Calculated properties

We ran PBE0-D3(BJ) on r²SCAN+rVV10 geometries on one He atom in borophosphosilicate glass with three B and two P to 14 Si (modelled as Si28B6P4O75) (remark: not checked against measurements; the glass is a bond-switching model) and found that its median percolation barrier for permeation through 5 glass cells, each measured from the free gas is 0.18 eV and its median diffusion barrier over 5 cells (highest point on the lowest-barrier path through the glass, relative to the lowest-energy site) is 0.23 eV.
We ran transition-state theory on rev-vdW-DF2//r²SCAN+rVV10 on the reaction WF6 → WF5* + F* (with further changes of bonds) on model ruthenium native oxide, disordered RuO2 on Ru(0001), OH density 3.8 per nm² (cell footprint 1.57 nm², gas pressure set to 10 Pa) (remark: this method missed its lab check on sticking probabilities; includes a rearrangement of the surface; its electronic state is in doubt; one patch of a glass that a learned potential made) and found that its activation energy of the reaction from the adsorbed state, from the local Arrhenius slope at 250 °C is 0.49 eV, its common logarithm of the forward reaction rate coefficient (per second, from the adsorbed state) at 250 °C is 8.7 and its log10 of the forward rate per site in s⁻¹ at 250 °C, ignoring the reverse reaction is 2.2.
When the (111) lamella of four hexagonal-stacked layers in cubic ZnSe (F-43m, cubic) (for the two interfaces together) is calculated with LDA on r²SCAN geometries, the electron potential energy discontinuity at the fault, positive if higher on the cation-face side is 0.001 eV.
We ran RPBE//r²SCAN+rVV10 on the reaction GaCl3(py)* + pyridine(g) → GaCl3(py)2* (py = pyridine) at a top Ga atom (originally bonded to 3 O) on clean β-Ga2O3(010) (in-plane supercell area: 1.37 nm2) (remark: not checked against measurements; a state may be metastable; crowded by its periodic images; the surface is metastable, as it has a lower form) and found that its reaction energy of the ligand's uptake is 1.08 eV.